Computed values

crystal	symmetry	system	theory	remark	result	observed
NbP2(110) slab	C2/m	slab thickness = 12.0 Å	DFT (LDA)	-	work function Φ 5.28 eV	-
Ba2Rh(10-10) slab	P-3m1	slab thickness = 15.4 Å	DFT (LDA)	-	surface energy per unit area 0.75 J/m2	-
ScRhNi2B	P4/mmm	neutral O interstitial, 30-atom cell	HSE12	-	average DOS within approximately ±0.4 eV of the Fermi level 0.325 states/eV per atom	-
Al5Fe	I4/mcm	point defect V_Fe^×, cell size N_atoms = 24	DFT (r2SCAN)	-	average DOS within approximately ±0.4 eV of the Fermi level 0.460 states/eV per atom	-
Au2MgMn(110) slab	Fm-3m	slab thickness = 6.8 Å	DFT (r2SCAN)	doubtful	spin polarization around the Fermi energy -37.13 %	-
ilmenite MgO3Ti	-	point defect H_O, on 1 of 24 sublattice sites	hybrid DFT (HSE06)	-	computed widest band gap in the vicinity of the Fermi level 3.220 eV; computed HOMO-LUMO gap 2.010 eV; total magnetization of the cell 1 μB; max. atomic spin moment ms 0.662 μB	undoped MgO3Ti (R-3): band gap 3.7 eV (298 K)
FeMnMo2V4	Pmm2	-	vdW-DF	doubtful: the average over energy may be far from the value at the Fermi level itself, and can even change the other way	average DOS within approximately ±0.4 eV of the Fermi level 0.756 states/eV per atom	-
Zn3Zr	P6_3/mmc	point defect V_Zn^×, cell size N_atoms = 24	hybrid DFT (HSE06)	-	average DOS within approximately ±0.4 eV of the Fermi level 0.353 states/eV per atom	-
HgMg3Te6Zn2	P3m1	point defect Tl_Hg, on 1 of 4 sublattice sites	optB88-vdW	doubtful: the moment doesn't fit the electron count, so bands are partly filled on this k-mesh	total magnetization of the cell 0.767 μB; max. atomic spin moment ms 0.110 μB	-
K3MoSe4	I-43m	-	PBEsol+DMFT	-	largest local d moment surviving at long times in the paramagnet 0.831 μB; largest instantaneous d-shell magnetic moment 1.886 μB; quasiparticle mass renormalization 1.575	-
In5LaMn	P4/mmm	point defect V_In^× (11-fold site), cell size N_atoms = 28	DFT (PBEsol)	-	average DOS within approximately ±0.4 eV of the Fermi level 0.587 states/eV per atom; spin polarization around the Fermi energy -28.82 %; total magnetization of the cell 11.31 μB; max. atomic spin moment ms 3.280 μB	-
MgGa2GeO6	C2/c	(100) surface, 8.3 Å film	GAM	doubtful: it includes the strain energy of another functional's geometry	surface energy per unit area 0.05 J/m2	-
rock-salt MgSe	Fm-3m	Ta substituting for Mg, 1 in 27	DFT (r2SCAN)	-	energy of substitution 3.68 eV	-
BPt(10-10) slab	P-3m1	slab thickness = 10.6 Å	DFT (PBEsol)	-	work function Φ 5.45 eV	-
MoNb2V	F-43m	point defect Mo_Nb^× (next to 4 Mo and 4 Nb), cell size N_atoms = 32	vdW-DF-C09	-	average DOS within approximately ±0.4 eV of the Fermi level 1.183 states/eV per atom	-
AsGa6In2PSb6	Imm2	-	PET-OMAD-S (machine-learned potential)	-	shear modulus (VRH average) 25.54 GPa; VRH-averaged elastic modulus E 65.61 GPa; largest normal-mode wavenumber at the simulation cell's Brillouin-zone center 304.4 1/cm; ΔE_mix vs. Amm2 InGa3PSb3 and Amm2 InGa3AsSb3 0.169 meV per atom; ν_VRH 0.284; theoretical Vickers hardness (Hv, empirical model) 3.857 GPa	-